{"formula": "IrSi", "sg": "Pnma", "case": "dissolved Os, rich limits set by the pure elements or spontaneous vacancies, ignoring other compounds", "xc": "optB86b-vdW on r2SCAN geometries", "remark": "the same calculation in r2SCAN missed its lab check; this route is in doubt", "Q (V_Ir mechanism, equilibrium, Ir-rich, from the most stable site) [eV]": 4.41, "equilibrium activation energy Q for diffusion via Ir vacancies in the Si-rich limit, measured from its lowest-energy site [eV]": 3.11}